HfRh6Al5 in Cmmm, #65, (010) surface, slab thickness = 18.9 Å by SevenNet-0 (machine-learned potential) => E_surf 1.56 J/m^2
CrIr in P-6m2, #187, (11-20) surface, slab thickness = 12.0 Å by PET-OMat-S (machine-learned potential) => E_surf 2.85 J/m^2
ScNbN2 in P63/mmc, (11-20) surface, 4.6 Å film by DFT (PBEsol) => E_surf 3.13 J/m^2
Ca3Mg4Sc in P4/mmm, (110) surface, 8.0 Å film by hybrid DFT (HSE06) (remark: doubtful: it includes the strain energy of another functional's geometry) => E_surf 0.70 J/m^2
Ir2CoGe4 in C2/m, #12, (110) surface, slab thickness = 9.8 Å by DFT (r2SCAN) => E_surf 1.55 J/m^2
ordered In0.5Al0.5S in I4/mcm, #140, (100) surface, slab thickness = 11.7 Å by DFT (LDA) => E_surf 0.34 J/m^2
Pt4ZnAl3 in I4/mmm, #139, (100) surface, slab thickness = 6.0 Å by PET-MAD-S 1.6 (machine-learned potential) => E_surf 1.60 J/m^2
InAl3As3Sb in Cm, (010) surface, 6.3 Å film by r²SCAN+D3(BJ) (remark: doubtful: it includes the strain energy of another functional's geometry) => E_surf 0.87 J/m^2
Sc6Se5 in C2/m, #12, (110) surface, slab thickness = 10.8 Å by hybrid DFT (HSE06) (remark: doubtful: it includes the strain energy of another functional's geometry) => E_surf 0.93 J/m^2
Ru2NiCuAl4 in I4mm, #107, (100) surface, slab thickness = 6.0 Å by DFT (r2SCAN) => E_surf 2.11 J/m^2
MnGaGe in I4/mmm, (001) surface, 23.0 Å film by DFT (PBEsol) => E_surf 1.33 J/m^2
La2STe2 in Cmc21, #36, (010) surface, slab thickness = 8.8 Å by DFT (PBEsol) => E_surf 0.74 J/m^2